First-principles data

compound; system; method; remark; result
bare Ru(0001) slab; C atom (bonded to H, 2 C and Hf, and to Ru of the surface) of intact adsorbed HfCp2Cl2, adsorbed at an areal density of 0.99/nm²; r2SCAN ΔSCF on r2SCAN+rVV10 geometries; "not checked against measurements; partly dissociated, with a bond stretched by over 18%"; core-level C 1s binding-energy shift (relative to C bonded to H, 2 C and Hf in gaseous HfCp2Cl2, after adding the adsorbate-free surface's work function) -1.15 eV
(101)-oriented α-cristobalite SiO₂ with a single-silanol surface concentration of 4.9 × 10¹⁴ cm⁻²; "C atom (bonded to 3 H and C; one of 9 alike) of intact adsorbed Al(tBu)3, adsorbed at an areal density of 0.61/nm²"; r2SCAN ΔSCF on r2SCAN+rVV10 geometries; not checked against measurements; "core-level C 1s binding-energy shift (relative to C bonded to 3 H and C in gaseous Al(tBu)3, a mean over 9 such atoms) -0.84 eV; initial-state part of the C 1s shift (relative to C bonded to 3 H and C in gaseous Al(tBu)3, a mean over 9 such atoms) -0.11 eV; final-state (screening) part of the C 1s shift (relative to C bonded to 3 H and C in gaseous Al(tBu)3, a mean over 9 such atoms) -0.73 eV"
nitrided 4H-SiC/SiO₂ stack with (0001) and (000-1) interfaces; "C atom (bonded to 1 H at 1.09 Å, 1 C at 1.70 Å and 2 Si at 1.85 Å; 4.1 Å from the defect's centre; 0.1 Å into the amorphous SiO2 from the interface at the Si face (0001) of 4H-SiC) at an O vacancy with added 2 H (charge +2; 1.3 Å into the amorphous SiO2 from the interface at the Si face (0001) of 4H-SiC) in a stack"; PBEsol ΔSCF on HSE06 geometries; "atoms' shifts narrowly missed their lab check; one small model of the interface; a final state kept from drawing electrons into an empty level; includes this model's interface dipole"; "C 1s BE shift (reference: mean peak position inside defect-free 4H-SiC) 2.49 eV; C 1s binding energy shift due to initial-state effects, relative to the line averaged over the 4H-SiC interior before the defect is introduced 2.60 eV; screening term in ΔE_B(C 1s), with the mean line inside the defect-free 4H-SiC taken as zero -0.11 eV"
bare Co(0001) slab; "C atom (bonded to H and 2 C, and to 3 Co of the surface; one of 2 alike) of intact adsorbed Mo(C6H6)2, adsorbed at an areal density of 1.19/nm²"; RPBE ΔSCF on r2SCAN+rVV10 geometries; "not checked against measurements; partly dissociated, with a bond stretched by over 18%"; core-level C 1s binding-energy shift (relative to C bonded to H, 2 C and Mo in gaseous Mo(C6H6)2, after adding the adsorbate-free surface's work function) -0.46 eV
clean (1̄11) face of ZrO₂ in the monoclinic phase; "C atom (bonded to 3 H and C; one of 4 alike) of intact adsorbed SiH2(NEt2)2, adsorbed at an areal density of 0.75/nm²"; PBEsol ΔSCF on r2SCAN+rVV10 geometries; not checked against measurements; ΔBE(C 1s) relative to the C bonded to 3 H and C in gaseous bis(diethylamino)silane -0.48 eV
OH-terminated m-HfO₂(1̄11) (terminal OH: 2.3 nm⁻², bridging OH: 2.3 nm⁻²); C atom (bonded to 3 H and C) of intact adsorbed RuCpEt(CO)2, adsorbed at an areal density of 0.76/nm²; PBEsol ΔSCF on r2SCAN+rVV10 geometries; not checked against measurements; core-level C 1s binding-energy shift (relative to C bonded to 3 H and C in gaseous RuCpEt(CO)2) -0.50 eV
hydroxylated (0001) surface of α-Al₂O₃ with a bridging OH density of 15.3 nm⁻²; "C atom (in C3H7AlO; bonded to 3 H and C; one of 2 alike) of the adsorbed product of the step O-H* + O-AlMe(OiPr)* → (O)2Al(OiPr)* + CH4 (earlier: AlMe2(OiPr) monomer binds at O-H and loses Me as CH4), adsorbed at an areal density of 0.73/nm²"; r2SCAN ΔSCF on r2SCAN+rVV10 geometries; "not checked against measurements; the product may have lower forms"; "C 1s binding energy shift relative to C bonded to 3 H and C in gas-phase AlMe2(OiPr) -1.67 eV; initial-state part of the C 1s shift (relative to C bonded to 3 H and C in gaseous AlMe2(OiPr)) -0.94 eV; screening (final-state) part of the C 1s binding-energy shift vs. C bonded to 3 H and C in gas-phase dimethylaluminum isopropoxide -0.73 eV"
bare TiO₂ anatase (101) surface; "C atom (in C8H24N4Ta; bonded to 3 H and N; C-N 1.45 Å; one of 2 alike) of the adsorbed product of the step Ta(NMe2)5 → Ta(NMe2)4* + NMe2*, adsorbed at an areal density of 0.86/nm²"; HSE06 ΔSCF on r2SCAN+rVV10 geometries; "not checked against measurements; the product may have lower forms"; C 1s BE shift, ref. C bonded to 3 H and N in gaseous Ta(NMe2)5 0.86 eV
(2×2) phase of fcc-site O on Ir(111) at 1/4 ML coverage; "C atom (bonded to 3 H and Si; one of 3 alike) of intact adsorbed SiMe3(OMe), adsorbed at an areal density of 0.98/nm²"; PBEsol ΔSCF on r2SCAN+rVV10 geometries; "not checked against measurements; a bond of the surface opens; the hole is probably overscreened in this small cell"; core-level C 1s binding-energy shift (relative to C bonded to 3 H and Si in gaseous SiMe3(OMe), after adding the adsorbate-free surface's work function) 0.28 eV
hydrogen-passivated Si₀.₅Ge₀.₅(100)-2×1 surface (one H on each dimer atom); "C atom (in C4H13N2Si; bonded to 3 H and N; one of 4 alike) of the adsorbed product of the step Si-H* + SiH(NMe2)3 → Si-SiH(NMe2)2* + HNMe2, adsorbed at an areal density of 0.82/nm²"; HSE06 ΔSCF on r2SCAN+rVV10 geometries; "not checked against measurements; one random arrangement of the alloy; the product may have lower forms"; C 1s XPS chemical shift vs. gas-phase SiH[N(CH3)2]3 (C bonded to 3 H and N) -0.73 eV
clean (110)-oriented GaAs surface; "C atom (bonded to 3 H and N; one of 10 alike) of intact adsorbed Ta(NMe2)5, adsorbed at an areal density of 0.74/nm²"; r2SCAN ΔSCF on r2SCAN+rVV10 geometries; not checked against measurements; "C 1s BE shift, ref. C bonded to 3 H and N in gaseous Ta(NMe2)5 -0.29 eV; initial-state part of the C 1s shift (relative to C bonded to 3 H and N in gaseous Ta(NMe2)5) 1.00 eV; final-state (screening) part of the C 1s shift (relative to C bonded to 3 H and N in gaseous Ta(NMe2)5) -1.29 eV"
clean (101̄0)-oriented GaN surface; C atom (bonded to H, 2 C and Pt) of intact adsorbed Pt(MeCp)Me3, adsorbed at an areal density of 1.01/nm²; PBEsol ΔSCF on r2SCAN+rVV10 geometries; "not checked against measurements; partly dissociated, with a bond stretched by over 18%; at best metastable, as a reacted form is lower"; core-level C 1s binding-energy shift (relative to C bonded to H, 2 C and Pt in gaseous Pt(MeCp)Me3, 1.43, 1.43 and 2.33 Å from its heavy neighbours) -0.87 eV
bare Pt(111) slab; C atom (bonded to 3 H and C) of intact adsorbed EtSH, adsorbed at an areal density of 0.94/nm²; PBEsol ΔSCF on r2SCAN+rVV10 geometries; not checked against measurements; core-level C 1s binding-energy shift (relative to C bonded to 3 H and C in gaseous EtSH, after adding the adsorbate-free surface's work function) -0.79 eV
bare Al(111); "C atom (bonded to 3 H and N; one of 4 alike) of intact adsorbed SiMe2(NMe2)2, coverage 0.91 per nm²"; PBEsol ΔSCF on r2SCAN+rVV10 geometries; "not checked against measurements; the hole is probably overscreened in this small cell"; work-function-corrected C 1s BE shift (adsorbate-free surface Φ added) relative to C bonded to 3 H and N in gas-phase Me2Si(NMe2)2 -0.61 eV
bare β-Si3N4(0001); C atom (bonded to H, O and 2 C) of intact adsorbed AlMe2(OiPr), coverage 0.67 per nm²; r2SCAN ΔSCF on r2SCAN+rVV10 geometries; "not checked against measurements; the surface is metastable, as it has a lower form; at best metastable, as a reacted form is lower"; "carbon 1s core-electron binding energy shift (ΔCEBE) relative to C bonded to H, O and 2 C in gaseous (CH3)2AlOCH(CH3)2 0.89 eV; initial-state part of the C 1s shift (relative to C bonded to H, O and 2 C in gaseous AlMe2(OiPr)) 1.99 eV; core-hole screening contribution to the C 1s shift relative to C bonded to H, O and 2 C in gaseous dimethylaluminium isopropoxide -1.10 eV"
bare Cu2O(111); "C atom (in C2H5; bonded to 3 H and C) of reacted ZnEt2 (split into C2H5Zn (on Cu and O) and C2H5O (with O from the slab, with no bond to the surface)), coverage 0.81 per nm²"; r2SCAN ΔSCF on r2SCAN+rVV10 geometries; "not checked against measurements; another termination may be more stable; the surface is metastable, as it has a lower form; includes a rearrangement of the slab; other products may be lower"; "core-level C 1s binding-energy shift relative to C bonded to 3 H and C in gaseous ZnEt2 0.03 eV; initial-state part of the C 1s shift (relative to C bonded to 3 H and C in gaseous ZnEt2) 1.16 eV; final-state C 1s core-level shift contribution relative to the C bonded to 3 H and C in free ZnEt2 molecules -1.13 eV"
TiN(111) with a complete NH monolayer at the would-be N positions; "C atom (in C2H6Ga; bonded to 3 H and Ga; one of 2 alike) of the adsorbed product of the step N-H* + GaMe3 → N-GaMe2* + CH4, adsorbed at an areal density of 1.08/nm²"; PBEsol ΔSCF on r2SCAN+rVV10 geometries; "not checked against measurements; an idealized termination; the product may have lower forms; the hole is probably overscreened in this small cell"; ΔBE(C 1s) vs. C bonded to 3 H and Ga in GaMe3(g) (adsorbate-free surface work function added) -2.66 eV
bare Mo(110) slab; "C atom (bonded to H and 2 C, and to 2 Mo of the surface; C-C 1.48 to 1.52 Å, C-surface Mo 2.24 to 2.61 Å) of intact adsorbed CoCp2, adsorbed at an areal density of 0.89/nm²"; RPBE ΔSCF on r2SCAN+rVV10 geometries; "not checked against measurements; partly dissociated, with a bond stretched by over 18%"; XPS chemical shift of C 1s vs. C bonded to 4 H in CH₄(g) (adsorbate-free surface work function added) -2.29 eV
4H-SiC; nearest-neighbor Cl_C–Oᵢ pair, 4H polytype, charge +3, on the C site with 4 Si at 1.88 to 1.90 Å, atom: C with 1 O at 1.43 Å and 3 Si at 1.81 to 1.88 Å, 1.4 Å from the defect; PBEsol ΔSCF on r2SCAN geometries; such values missed their lab check; "C 1s binding energy shift with respect to the corresponding site in the pristine bulk 2.30 eV; ΔE_B(C 1s) relative to the perfect-crystal C site average 2.27 eV"
bare θ-TaN(0001), ending in Ta; "C atom (in C2H5O; bonded to 3 H and C) of reacted EtOH (split into C2H5O (on Ta) and H (on Ta)), adsorbed at an areal density of 1.12/nm²"; PBEsol ΔSCF on r2SCAN+rVV10 geometries; "not checked against measurements; the surface is metastable, as it has a lower form; other products may be lower"; core-level C 1s binding-energy shift (relative to C bonded to 3 H and C in gaseous EtOH, after adding the adsorbate-free surface's work function) -0.71 eV
Si(100)-(2×1), with one F on each dimer atom; "C atom (bonded to 3 H and Al; one of 2 alike) of intact adsorbed AlMe2(OiPr), coverage 0.85 per nm²"; r2SCAN ΔSCF on r2SCAN+rVV10 geometries; "not checked against measurements; at best metastable, as a reacted form is lower"; "chemical shift of the carbon 1s binding energy relative to carbon bound to 3 H and Al in dimethylaluminium isopropoxide vapour 0.09 eV; initial-state part of the C 1s shift (relative to C bonded to 3 H and Al in gaseous AlMe2(OiPr)) 1.24 eV; C 1s CLS, final-state part, vs. C bonded to 3 H and Al in AlMe2(OiPr)(g) -1.15 eV"
Ge(100)(2×1) with 0.5 ML OH and 0.5 ML H paired on each dimer, with OH confined to one side of the row; "C atom (in C2H6Ga; bonded to 3 H and Ga; one of 2 alike) of the adsorbed product of the step O-H* + GaMe3 → O-GaMe2* + CH4, adsorbed at an areal density of 0.78/nm²"; r2SCAN ΔSCF on r2SCAN+rVV10 geometries; "not checked against measurements; the product may have lower forms"; "C 1s XPS chemical shift vs. gas-phase Ga(CH3)3 (C bonded to 3 H and Ga) -1.25 eV; initial-state term of the C 1s core-level shift versus C with 3 H and Ga neighbours in GaMe3 vapour 0.01 eV; C 1s core-level shift, final-state (screening) term, referenced to C bound to 3 H and Ga in gaseous Ga(CH3)3 -1.26 eV"
gaseous thiophene; "C atom (bonded to H, C and S; one of 2 alike), free molecule"; all-electron r2SCAN ΔSCF on r2SCAN+rVV10 geometries; -; E_B(C 1s) − E_B(C 1s of C bonded to 4 H in gas-phase CH₄) -0.14 eV
clean (110)-oriented NiAl surface; "C atom (bonded to H and 2 C; one of 5 alike) of intact adsorbed aniline, adsorbed at an areal density of 1.08/nm²"; RPBE ΔSCF on r2SCAN+rVV10 geometries; not checked against measurements; core-level C 1s binding-energy shift (relative to C bonded to H and 2 C in gaseous aniline, a mean over 5 such atoms, after adding the adsorbate-free surface's work function) -0.58 eV